Crystal	Symmetry	Method	Result
Tl2AgUBr8	P2/m	r2SCAN+U	m_e* (9° from c*) 14 m_0; b-axis electron effective mass 29 m_0
LaInTe2	R3m	r2SCAN+rVV10	m_e* (∥ ab) 0.67 m_0; conduction-band effective mass along c 0.59 m_0
Na3AlSe3	P21/c	r2SCAN+rVV10	b-axis electron effective mass 0.25 m_0; effective mass of electrons in the plane perpendicular to that direction 0.26 m_0
PuICl2	Cmcm	r2SCAN+rVV10	effective electron mass in the a direction 4.2 m_0; b-axis electron effective mass 7.8 m_0; conduction-band effective mass along c 25 m_0